Simulation summary

Calculations on Hf3Al4B2 (R32) with DFT-r2SCAN yield a theoretical E_gap of 0.0 eV.
Calculations on Au2CdHfSe2Te2 (Fmm2, No. 42) (on the lattice of Ag2CdHfSe2Te2) with AM05 yield a theoretical E_gap of 0.2 eV.
With HSE06+D3(BJ), we obtain for Bi2Te3-type indium sesquitelluride (+3% uniaxial strain along [11-20]) a theoretical E_gap of 0.0 eV. In experiments on unstrained In2Te3 (F-43m), the band gap is 1.2 eV.
With M11-L, we obtain for ZnPSe2S (P-1, No. 2) a theoretical E_gap of 1.9 eV.